Computed values

When the reaction N-H* + PH2(tBu) → N-PH2* + isobutane (PH2(tBu) = (tert-butyl)phosphine) on a-Si3N4 with 4.3 NH2/nm² and 4.3 NH/nm² (simulation cell cross-section 1.16 nm²) is calculated with r2SCAN+rVV10 (remark: its edge-sharing tetrahedra may be unusually reactive; one patch of a glass that a learned potential made; the slab has a lower form), the P–N bond length of the newly formed bond in the product is 1.69 Å.